Simulation summary

Crystal  Symmetry  System  Theory  Remark  Workfunction [eV]  measured
Hf1 S2 Te1  P21/m  free-standing 2D crystal, 2 layers  optB88-vdW  -  4.76  -
PtZnGa2Al2  R3m  (010) surface, 6.3 Å film  PBEsol  -  4.52  -
Co1 Ni1 Pd2  Pmm2  (110) surface plane, 8.5 Å film  WC  -  5.00  -
LaScSi  I4/mmm  (100) surface, 8.7 Å film  WC  -  2.13  -
Al1 Mo3  Immm  (010) surface plane, 8.8 Å film  PBEsol  -  4.83  -
rhombohedral bismuth  -  (0001) surface plane, 15.5 Å film  r²SCAN+rVV10  doubtful  4.17  Bi (R-3m): work function = 4.35 eV (polycrystal)
L10 NiCu  P4/mmm  (110) surface plane, 3.5 Å film  LDA  -  5.26  -
Ag1 Se1  -  (110)-oriented film, about 10 Å thick, with S for the outermost Se  PBE  -  5.87  -
TiNb  Cmmm  (100) surface, 6.5 Å film  PBE  -  3.46  -
Al2 Ni1  Immm  (001) surface plane, 12.0 Å film  LDA  -  4.08  -
Au1 C1 Sr2  Cmcm  (001) surface plane, 12.5 Å film  PBE  -  2.90  -
iron  Fm-3m  (110) surface plane, 12.0 Å film  r2SCAN  doubtful  4.45  Fe (phase not stated): work function = 4.5 eV (single crystal, (110) face, stepped surface)
hafnium monosilicide  -  (100)-oriented film, about 10 Å thick, with Ti for the outermost Hf  r2SCAN  -  3.07  -
Al2 N3 Y1  P-3m1  (10-10) surface plane, 8.1 Å film  r2SCAN  -  4.01  -
In2 Mg1  -  (010)-oriented film, about 9 Å thick ({001} on the underlying tetragonal axes), with Ga for the outermost In  LDA  -  4.05  -
Fe3 Mn2  C2/m  (001) surface plane, 13.3 Å film  PBEsol  -  4.09  -
Pt2 Si2 Y1  P4/nmm  (100) surface plane, 6.3 Å film  PBEsol  -  4.45  -
vanadium dioxide  -  (100)-oriented film, about 9 Å thick, with S for the outermost O  PBE  -  5.90  -
Ir2 Mo1 Si2 Zr1  Pmc21  (010) surface plane, 7.2 Å film  r²SCAN+rVV10  -  4.02  -
VSe  P63/mmc  (10-10) surface, 15.8 Å film  PBE  -  4.52  -
HfTiN  Cmmm  (100) surface, 13.9 Å film  PBEsol  -  3.62  -
Cu1 Sn4  -  (110)-oriented film, about 8 Å thick  PBE  -  4.03  -
NiFe  P4/mmm  (110) surface, 6.9 Å film  PBEsol  -  4.63  -
Ag1 Co1 Sn2  Pmn21  (010) surface plane, 20.7 Å film  PBE  -  4.47  -